First-principles data

crystal	symmetry	case	functional	remark	result
tungstenite (WS₂)	P6₃/mmc, hexagonal	(C_S + C_S) complex, 2H polytype, at the measured lattice, charge -2, D3h symmetry, local vibrational mode: the 2nd highest of 5, shared by the defect's C and C, 2-fold degenerate	PBEsol	-	harmonic wavenumber 714 cm⁻¹
zincblende GaAs	-	(Be_Ga + Sn_Ga) complex, charge 0, Cs symmetry, local vibrational mode: the 2nd highest of 3	PBEsol at r2SCAN's lattice	-	harmonic wavenumber for a supercell of 64 lattice sites with single-k-point sampling 495 cm⁻¹
α-quartz SiO2(10-10) with 7.6 vicinal silanols per nm²	-	band of the Si-O stretch of OH bonded to Si (mixed with the motion of the slab's own bonds; the highest in wavenumber of 3 such; one mode per cell) at the reacting site after the step O-H* + HfCl4 → O-HfCl3* + HCl, 1.3 nm² cell	PBEsol	such values missed their lab check in r2SCAN+rVV10; the product may have lower forms	harmonic wavenumber 968 cm⁻¹
H/Si(100)-(2×1) at 1 ML coverage (one H on each dimerized Si)	-	band of the bend of CH bonded to two C (mixed with the C-C stretch of CH bonded to two C; the 2nd highest in wavenumber of 7 such; one mode per cell) at the reacting site after the step Si-H* + CoCp2 → Si-C5H5* + CoH(C5H5), lateral cell size 1.2 nm²	rev-vdW-DF2	the product may have lower forms	harmonic wavenumber 1274 cm⁻¹